Calculated properties

## Sc2CoFeO6 (R3)
DFT (PBE) results
remark: doubtful: the gap is so narrow that the bands may be crossed or inverted
calculated band-gap energy: 0.03 eV

## Co2Pd (P-3m1)
DFT (PBE) results
mean density of states in a window of roughly ±0.2 eV centred on EF: 0.806 states/eV per atom
average Fermi velocity: 3.968 10⁵ m/s
spin polarisation near the Fermi level: -58.77 %
maximum local spin moment: 1.794 μB

## cadmium metastannate (CdSnO3) (C2/m)
MACE-MPA-0 (machine-learned potential) results
remark: without LO-TO splitting
maximum zone-center phonon frequency (no LO-TO splitting): 670 cm^-1

## As2S2Te (I41md)
DFT (PBEsol) results
remark: doubtful
volume: 27.1 Å³ per atom